DFT results

* Ti2N [P42/mnm], Fe on Ti's site: optB86b-vdW on r²SCAN geometries Fe site moment, m(Fe) 1.62 μB